First-principles data

| Crystal | Symmetry | Method | Remark | Result |
|---|---|---|---|---|
| AlPdCsF6 | #62 | HSE06 | - | clamped-ion dielectric permittivity ε(∞) 2.30; real part of the refractive index 1.52; optical anisotropy Δn 0.058; normal-incidence reflectance below the band gap 0.042; αel 10.0 Å³ per formula unit |
| scheelite-type AgTcO4 | I41/a | HSE06 | - | clamped-ion dielectric permittivity ε(∞) 4.42; real part of the refractive index 2.10; optical anisotropy Δn 0.017; normal-incidence reflectance below the band gap 0.126; αel 10.3 Å³ per formula unit |
| Ag3(NO3)2(N3) | Cmc21 | HSE06 | - | clamped-ion dielectric permittivity ε(∞) 3.37; real part of the refractive index 1.84; optical anisotropy Δn 0.453; normal-incidence reflectance below the band gap 0.087; αel 18.9 Å³ per formula unit |
| RbAl(NH2)4 | P4/n | r2SCAN and r2SCAN+rVV10 | - | clamped-ion dielectric permittivity ε(∞) 2.71; phonon contribution to the static permittivity 4.23; real part of the refractive index 1.65; optical anisotropy Δn 0.031; normal-incidence reflectance below the band gap 0.060; αel 11.5 Å³ per formula unit |
| LiSr3IrO6 | C2/c | HSE06 | - | clamped-ion dielectric permittivity ε(∞) 4.36; real part of the refractive index 2.09; optical anisotropy Δn 0.026; normal-incidence reflectance below the band gap 0.124; αel 18.8 Å³ per formula unit |
| YPS4 | I41/acd | r²SCAN | - | clamped-ion dielectric permittivity ε(∞) 5.47; phonon contribution to the static permittivity 5.33; real part of the refractive index 2.34; optical anisotropy Δn 0.086; normal-incidence reflectance below the band gap 0.161; αel 19.7 Å³ per formula unit |
| BOS | P1 | r2SCAN and r2SCAN+rVV10 | - | clamped-ion dielectric permittivity ε(∞) 4.05; phonon contribution to the static permittivity 0.76; real part of the refractive index 2.01; optical anisotropy Δn 0.842; normal-incidence reflectance below the band gap 0.113; αel 5.30 Å³ per formula unit |
| Nb3TeI7 | P3m1 | r2SCAN and r2SCAN+rVV10 | - | clamped-ion dielectric permittivity ε(∞) 8.49; phonon contribution to the static permittivity 1.34; real part of the refractive index 2.91; optical anisotropy Δn 0.337; normal-incidence reflectance below the band gap 0.239; αel 60.3 Å³ per formula unit |
| GaAuZn2Te4 | #121 | r2SCAN and r2SCAN+rVV10 | - | clamped-ion dielectric permittivity ε(∞) 10.4; phonon contribution to the static permittivity 2.57; real part of the refractive index 3.22; optical anisotropy Δn 0.046; normal-incidence reflectance below the band gap 0.277; αel 41.6 Å³ per formula unit |
| double perovskite TaScCa2O6 | - | r²SCAN | - | clamped-ion dielectric permittivity ε(∞) 4.30; phonon contribution to the static permittivity 25.7; real part of the refractive index 2.07; optical anisotropy Δn 0.018; normal-incidence reflectance below the band gap 0.122; αel 15.2 Å³ per formula unit |
| LiPdGaF6 | P-31c | HSE06 | - | clamped-ion dielectric permittivity ε(∞) 2.46; real part of the refractive index 1.57; optical anisotropy Δn 0.009; normal-incidence reflectance below the band gap 0.049; αel 8.00 Å³ per formula unit |
| BaBiO5As | #2 | r²SCAN | - | clamped-ion dielectric permittivity ε(∞) 3.57; phonon contribution to the static permittivity 9.07; real part of the refractive index 1.89; optical anisotropy Δn 0.146; normal-incidence reflectance below the band gap 0.095; αel 15.2 Å³ per formula unit |
| Ti3VO8 | C222 | r2SCAN+U and HSE06 | has imaginary modes | clamped-ion dielectric permittivity ε(∞) 5.21; real part of the refractive index 2.28; optical anisotropy Δn 0.301; normal-incidence reflectance below the band gap 0.153; αel 19.2 Å³ per formula unit; highest LO frequency of the IR-active modes 822 cm^-1 |
| GaInCa2O5 | #36 | HSE06 | - | clamped-ion dielectric permittivity ε(∞) 3.54; real part of the refractive index 1.88; optical anisotropy Δn 0.042; normal-incidence reflectance below the band gap 0.093; αel 12.7 Å³ per formula unit |
| AlKF4 | #127 | r²SCAN | has imaginary modes | clamped-ion dielectric permittivity ε(∞) 1.94; real part of the refractive index 1.39; optical anisotropy Δn 0.011; normal-incidence reflectance below the band gap 0.027; αel 4.43 Å³ per formula unit; highest LO frequency of the IR-active modes 768 cm^-1 |
| TiFeSbO6 | #102 | r2SCAN+U and HSE06 | - | clamped-ion dielectric permittivity ε(∞) 5.05; phonon contribution to the static permittivity 20.7; real part of the refractive index 2.25; optical anisotropy Δn 0.149; normal-incidence reflectance below the band gap 0.148; αel 13.4 Å³ per formula unit |
| MnS2C2N2 | #12 | HSE06 | - | clamped-ion dielectric permittivity ε(∞) 3.71; real part of the refractive index 1.93; optical anisotropy Δn 0.571; normal-incidence reflectance below the band gap 0.100; αel 13.8 Å³ per formula unit |
| InS | #160 | r2SCAN and r2SCAN+rVV10 | - | clamped-ion dielectric permittivity ε(∞) 6.25; phonon contribution to the static permittivity 2.52; real part of the refractive index 2.50; optical anisotropy Δn 0.124; normal-incidence reflectance below the band gap 0.184; αel 8.00 Å³ per formula unit |
| HfLa2CaO6 | #14 | r²SCAN | - | clamped-ion dielectric permittivity ε(∞) 4.24; phonon contribution to the static permittivity 25.5; real part of the refractive index 2.06; optical anisotropy Δn 0.058; normal-incidence reflectance below the band gap 0.120; αel 18.0 Å³ per formula unit |
| MoK2Cl6 | #12 | r2SCAN+U+rVV10 and HSE06 | has imaginary modes | clamped-ion dielectric permittivity ε(∞) 3.19; phonon contribution to the static permittivity 3.53; real part of the refractive index 1.79; optical anisotropy Δn 0.039; normal-incidence reflectance below the band gap 0.080; αel 23.6 Å³ per formula unit |
| Sr3Fe2O5 | Immm | r2SCAN+U and HSE06 | - | clamped-ion dielectric permittivity ε(∞) 4.39; phonon contribution to the static permittivity 9.61; real part of the refractive index 2.09; optical anisotropy Δn 0.213; normal-incidence reflectance below the band gap 0.125; αel 18.4 Å³ per formula unit |
| MnSbSe2I | #12 | r2SCAN+rVV10 and HSE06 | - | clamped-ion dielectric permittivity ε(∞) 9.20; phonon contribution to the static permittivity 20.8; real part of the refractive index 3.03; optical anisotropy Δn 0.562; normal-incidence reflectance below the band gap 0.254; αel 23.6 Å³ per formula unit |
| SrScO4B | #62 | r²SCAN | - | clamped-ion dielectric permittivity ε(∞) 3.31; phonon contribution to the static permittivity 8.89; real part of the refractive index 1.82; optical anisotropy Δn 0.028; normal-incidence reflectance below the band gap 0.085; αel 9.11 Å³ per formula unit |
| laurionite-type BaOHCl | - | r²SCAN | - | clamped-ion dielectric permittivity ε(∞) 3.10; phonon contribution to the static permittivity 9.01; real part of the refractive index 1.76; optical anisotropy Δn 0.016; normal-incidence reflectance below the band gap 0.076; αel 7.15 Å³ per formula unit |